Calculated properties

[r2SCAN meta-GGA] Sc2CoIn [Fm-3m, no. 225]: shear modulus = 47 GPa, Young modulus = 120 GPa
[r²SCAN+rVV10] sodium tetrasilicate [P-1, no. 2]: E_f = -2.84 eV atom⁻¹
[r2SCAN meta-GGA] Tl2TiO3 [P21]: calculated bandgap = 2.29 eV
[r2SCAN meta-GGA] Co2Zn [P2_1/m, no. 11]: E_compound − E_competing phases = 83 meV atom⁻¹, electronic density of states at the Fermi level N(E_F) = 0.65 per eV per atom
[r2SCAN meta-GGA] ScWC2 [P63/mmc], (11-28) surface: surface energy = 2.19 J m⁻²
[r²SCAN+rVV10] Mg4Se3S [I-42m, no. 121]: volumetric mass density = 3.03 g/cc, E_compound − E_competing phases = 36 meV atom⁻¹, cohesive energy E_c = 3.80 eV atom⁻¹
[r²SCAN+U] NiFeAs4O8 [P-4b2], neutral Ni vacancy, Ni-rich: ΔE_f = 1.49 eV
[r²SCAN+rVV10] germanium [R-3m, no. 166]: volumetric mass density = 5.34 g/cc, E_compound − E_competing phases = 44 meV atom⁻¹, cohesive energy E_c = 4.02 eV atom⁻¹, electronic density of states at the Fermi level N(E_F) = 0.06 per eV per atom; vs experiment: Ge (Fd-3m): cohesive energy 374.5 kJ/mol, or 3.881 eV per atom (heat of sublimation); Ge (diamond cubic, Fd-3m): density 5.36 g/cm³